Computed values

## copper (Cu) (space group Fm-3m), atomic I adsorbate on the (100)-oriented surface, unreconstructed stepped (9 -1 1) slab, [011]-oriented steps, terraces 11.4 Å wide, one I adatom every 7.6 Å along the step, bound to 2 terrace, 1 step-edge and 2 step-base Cu atoms
r2SCAN+rVV10 on rescaled PBEsol geometries results
remark: not checked against measurements
relative energy ΔE with respect to the most favorable terrace site: 0.15 eV